Computed values

| Crystal | Symmetry | Case | Method | Remark | Result | experiment |
|---|---|---|---|---|---|---|
| Ta4CN2 | I4/mmm | O_N center, 25% O-doped | DFT-PBE | - | density of states within about 0.4 eV of the Fermi energy 0.397 states/eV per atom | - |
| Zr5C2N3 | R-3m | S_C center, 1 out of 8 | DFT-PBE | - | density of states within about 0.4 eV of the Fermi energy 0.293 states/eV per atom | - |
| ordered W0.5Mo0.5Si2 | P21/m | - | DFT-PBE | - | density of states within about 0.4 eV of the Fermi energy 0.128 states/eV per atom | - |
| NiAs-type NiSb | - | neutral v_Sb center, 48-atom supercell | DFT (LDA) | - | density of states within about 0.4 eV of the Fermi energy 0.622 states/eV per atom | - |
| α-Ti3AlC2 | - | Mo_Ti center (3-fold site), 5.56% Mo-doped | WC | doubtful: the average over energy may be far from the value at the Fermi level itself, and can even change the other way | density of states within about 0.4 eV of the Fermi energy 0.326 states/eV per atom | - |
| Ti3NbAl2C2 | P3m1 | Cl_C center (next to 6 Ti), 1 out of 8 | DFT-PBE | - | density of states within about 0.4 eV of the Fermi energy 0.425 states/eV per atom | - |
| AlB2-type VB2 | P6/mmm | neutral B vacancy, 24-atom cell | DFT-PBE | - | density of states within about 0.4 eV of the Fermi energy 0.378 states/eV per atom | - |
| ordered Hf0.75Ti0.25N | R-3m | C_N center (next to 6 Hf), 1 out of 16 | DFT-PBE | - | density of states within about 0.4 eV of the Fermi energy 0.325 states/eV per atom | - |
| Ge3C | P3m1 | Si_Ge center (site 6 of 6), 1 out of 24 | DFT (LDA) | doubtful | density of states within about 0.4 eV of the Fermi energy 0.175 states/eV per atom | - |
| Hf3SSe4Te | P3m1 | Br_Te center, 1 out of 4 | PBE+D3(BJ) | doubtful | density of states within about 0.4 eV of the Fermi energy 0.168 states/eV per atom | - |
| Pt3Pd2Ni3Si4 | Pm | - | DFT (r2SCAN) | - | density of states within about 0.4 eV of the Fermi energy 0.193 states/eV per atom | - |
| Nb2SC MAX phase | P63/mmc | - | PW91 | - | density of states within about 0.4 eV of the Fermi energy 0.439 states/eV per atom | - |
| ScNi2Al3 | P-3m1 | - | DFT-PBEsol | - | density of states within about 0.4 eV of the Fermi energy 0.488 states/eV per atom; Hill shear modulus 45.58 GPa; polycrystalline Young's modulus (Hill) 121.5 GPa; highest Γ-point phonon frequency of the simulation cell 368.3 1/cm; direction-averaged Drude plasma frequency 4.870 eV; ħω_p,ab 4.824 eV | - |
| ordered SnMoS3.5Se0.5 | Pm | - | PBE+D3(BJ) | - | density of states within about 0.4 eV of the Fermi energy 0.354 states/eV per atom | - |
| diamond-cubic Ge | - | - | DFT (LDA) | - | density of states within about 0.4 eV of the Fermi energy 0.039 states/eV per atom; Hill shear modulus 49.81 GPa; polycrystalline Young's modulus (Hill) 121.7 GPa; elastic stiffness c11 121.8 GPa; elastic stiffness c12 48.29 GPa; elastic stiffness c44 61.09 GPa | shear modulus = 53 GPa, Young's modulus = 136 GPa (diamond, isotropic polycrystal average), C11 = 129 GPa (single crystal, 300 K), C12 = 47.9 GPa (diamond, single crystal), C44 = 67 GPa (single crystal, 293 K, ultrasonic) |
| beta-brass (CuZn) | Pm-3m | Li_Zn center, 25% Li-doped | MS2 | - | density of states within about 0.4 eV of the Fermi energy 0.264 states/eV per atom | - |
| Ag5Pb2O6 | P-31m | Bi_Pb center, 1 out of 4 | DFT-PBEsol | - | density of states within about 0.4 eV of the Fermi energy 0.090 states/eV per atom | - |
| Mg3Al | P63/mmc | - | DFT (LDA) | doubtful | density of states within about 0.4 eV of the Fermi energy 0.438 states/eV per atom; ΔE_mix vs. P63/mmc Mg and P63/mmc Al -0.428 meV per atom | - |
| YSc5N6 | P-3m1 | Cd_Sc center (site 3 of 3), 1 out of 15 | DFT-PBE | doubtful | density of states within about 0.4 eV of the Fermi energy 0.129 states/eV per atom | - |
| C15 TaCo2 | Fd-3m | - | DFT-PBE | - | density of states within about 0.4 eV of the Fermi energy 1.451 states/eV per atom; spin polarization ratio near the Fermi energy -12.29 %; maximum atom-resolved spin moment 0.337 μ_B | - |
| ordered Zr0.5Ti0.5WSi2 | Pmm2 | Sb_Si center (next to 6 Si, 1 Ti, 3 W and 2 Zr), 1 out of 16 | DFT (LDA) | - | density of states within about 0.4 eV of the Fermi energy 0.560 states/eV per atom | - |
| ordered PtGe0.5Si0.5 | Pm | Sb_Ge center (site 3 of 4), 25% Sb-doped | DFT-PBEsol | - | density of states within about 0.4 eV of the Fermi energy 0.301 states/eV per atom | - |
| TaMo2N3 | Pmm2 | Nb_Ta center, 12.5% Nb-doped | DFT-PBE | - | density of states within about 0.4 eV of the Fermi energy 0.444 states/eV per atom | - |
| ordered Hf0.5Zr0.5NbO4 | I-42m | neutral Hf_Nb center, 24-atom supercell | DFT-PBEsol | doubtful | density of states within about 0.4 eV of the Fermi energy 0.422 states/eV per atom | - |